Simulation summary

Stillinger-Weber (force field) gives the mercury zinc cadmium selenide HgZnCdSe3 (Cc, #9) a volume per atom of 26.1 Å³/atom.
MACE-MPA-0 (machine-learned potential) gives Ti5Rh4Al intermetallic (P4/mmm, #123) (remark: doubtful: the cell is unstable against strain in DFT) a stiffness matrix element C11 of 157.9 GPa, a stiffness matrix element C12 of 177.3 GPa, a stiffness matrix element C13 of 132.2 GPa, a stiffness matrix element C33 of 176.7 GPa and a stiffness matrix element C44 of 50.32 GPa.